Calculated properties

process NiClBr(g) + e⁻ → NiCl(g) + Br⁺(g) + 2e⁻ by PBE0-D3(BJ)//ωB97X-D3(BJ) (remark: not checked against measurements) -> thermodynamic energy threshold E_thr at 0 K 15.12 eV
α-Ge, Ti_i, in its lowest form at each charge by DD-r2SCAN -> charge-state transition level (2+/1+) referenced to the VBM 0.06 eV, pressure coefficient of the (+2/+1) charge transition level with respect to the valence band edge -18 meV/GPa, pressure dependence of the (+2/+1) level depth below EC, d(EC − ET)/dP 67 meV/GPa
gaseous Mo(CH3O)(OH)F2 by ωB97M-V//ωB97X-D3(BJ) -> ΔE(triplet → singlet) 29.5 kJ mol⁻¹
β-Si3N4, B_Si-Vac_N associate, charge 0, on the N site with 3 Si at 1.73 Å, atom: Si with 3 N at 1.75 to 1.76 Å, 1.6 Å from the defect by r2SCAN ΔSCF (remark: such values missed their lab check; the frozen core may make Si's shifts 10 to 20% too large) -> Si 2p binding energy shift with respect to the pristine bulk -0.38 eV, Si 2p BE shift due to initial-state effects, relative to the perfect lattice 0.11 eV, screening contribution to the Si 2p binding-energy shift with respect to the pristine crystal -0.49 eV
clean amorphous Al2O3, Cl atom (in Cl2Si; bonded to Si; one of 2 alike) of reacted SiCl4 (split into Cl2Si (on O) and 2 × Cl (on Al)), coverage 0.90 per nm² by r2SCAN ΔSCF on r2SCAN+rVV10 geometries (remark: not checked against measurements; one small patch, and a learned potential made the glass; other products may be lower) -> Cl 2p3/2 core-level shift (CLS) from the line of Cl bound to Si in gas-phase SiCl4 -0.20 eV, ΔBE_initial(Cl 2p3/2) vs. Cl bonded to Si in SiCl4(g) 0.50 eV, final-state effect on the Cl 2p3/2 core-electron binding energy shift from Cl bonded to Si in gaseous SiCl4 -0.70 eV
bare tungsten(110), reaction Hf(NEtMe)4 → Hf(NEtMe)3* + NEtMe* (Hf(NEtMe)4 = tetrakis(ethylmethylamido)hafnium) at a full inhibitor layer of pyridine (bound by pyridine → C5H4N* + ½ H2; 4.7 per nm²), 1.48 nm² cell, gas at 10 Pa by transition-state theory on optB88-vdW//r2SCAN+rVV10 (remark: not checked against measurements; from a constrained structure, not a true saddle; the inhibitors move aside, over an unknown barrier; with estimated vibrations) -> lg(k/s⁻¹) for the reaction starting from the adsorbed state, 250 °C -44.3
formation of AlH* and N(CH3)2* from AlH(N(CH3)2)* on the RuAl(100) surface terminated by Al atoms by r2SCAN+rVV10//rev-vdW-DF2 (remark: this method puts whole depositions too far uphill) -> reaction energy with each species adsorbed separately 0.91 eV
CF3C(O)O* → CF3* + CO2* on Rh(111) by r2SCAN+rVV10//rev-vdW-DF2 (remark: the same calculation in rev-vdW-DF2 missed its lab check; the slab's lower magnetic state isn't used) -> forward barrier Ea,fwd, referenced to the adsorbed reactant 1.76 eV